crystal  symmetry  theory  ionisation energy [eV]
(110) orthorhombic ScSbO4 surface  Pbcn, #60  r2SCAN+rVV10  7.6